First-principles data

RbHgF₂Br (P2₁/m, no. 11), (010) facet, 7.3 Å thick film / PBEsol / electron affinity (EA): 3.69 eV
Ti3Sn (Pm-3m), Sc substituting for Ti, 1 in 24 / r2SCAN / cell length a: 4.168 Å / average distance from the impurity site to the 12 nearest atoms: 2.997 Å / ΔV/V (per-atom volumes): 0.945 %